Computed values

Q: What does ωB97M-V/SMD//B3LYP-D4 give for the HF-promoted aqueous-phase hydrolysis of the Si-O linkage in the SiF$_{3}$-OSiH$_{3}$ cluster representing SiO$_{2}$ (plus 3 explicit H2O, etchant conc. 1 M, proceeding associatively) (remark: this method missed its lab check; the change with temperature is unreliable)?
A: The Gibbs energy barrier at 80 °C (largest rise from the reactants or any minimum reached first, even off the path) is 54.7 kJ/mol and the log10 of the Eyring rate per bond in s⁻¹ (80 °C, 1 mol/L of etchant) is 4.8.

Task: estimate the ωB97X-D3(BJ) result for gas-phase abstraction from TaBr$_{5}$ by CH$_{3}$ to form TaBr$_{4}$ and CH$_{3}$Br.
Answer: activation entropy at 298 K and 1 bar (from separated reactants, doublet path) -125.4 J/(mol K) and zero-point contribution to the activation enthalpy (from separated reactants, doublet path) 10.3 kJ/mol